We ran DFT (r2SCAN) on Fe$_{4}$Ni$_{2}$GeSi (No. 115) and found that its plasma frequency is 5.84 eV, its rms Fermi velocity is 5.87 ×10⁵ m/s, its resistivity times mean free path is 10.3 ×10⁻¹⁶ Ω m², its lowest plasma frequency is 5.74 eV, its highest plasma frequency is 5.90 eV and its resistivity times mean free path along best axis is 10.1 ×10⁻¹⁶ Ω m². When PbFCl-type CaBrF (P4/nmm) is calculated with r2SCAN+rVV10 shifted to the HSE06 gap, the refractive index at 589 nm (across c) is 1.81 and the refractive index at 589 nm (along c) is 1.75. When TlCuTcBr6 (P312) is calculated with r2SCAN+rVV10, the nearest neighbours (Tc–Br) is 2.52 Å, the nearest neighbours (Cu–Br) is 2.62 Å and the nearest neighbours (Tl–Br) is 3.21 Å. When BaCu$_{2}$Zn$_{2}$ (No. 15) is calculated with DFT (r2SCAN), the width of hyperbolic range is 0.00 eV and the mean interband ε2 from 800 to 2500 nm is 39. We ran DFT (r2SCAN) on RbTlCaF$_{4}$ (No. 107) and found that its distance to the next valence band is 1.13 eV. We ran hybrid DFT (HSE06) on Fr$_{2}$OsCl$_{6}$ (No. 225) and found that its calculated least direct gap is 1.60 eV. We ran r2SCAN+U on CuCr$_{2}$WO$_{8}$ (No. 65) and found that its magnetisation is 0.28 T and its spin polarisation at Fermi level is 100 %. When YSc3Sb4 (Cmmm) is calculated with r2SCAN+rVV10, the formation energy is -1.2 eV/atom.